Computed values

When Pd(111) + 30.5 F/nm² (adsorbed on the bare surface) (surface unit cell of 0.79 nm²) is calculated with r2SCAN+rVV10 (remark: a rebuilt layer, which a real surface needn't reach; from a provisional projection; its electronic state is in doubt; r2SCAN+rVV10's magnetism here may be an artefact), the mean ICOHP of the intact back bonds to Pd before the modification (surface Pd bonded to 1 F of the added atoms) is -0.86 eV and the mean ICOHP of the intact back bonds to Pd after the modification (surface Pd bonded to 1 F of the added atoms) is -0.85 eV.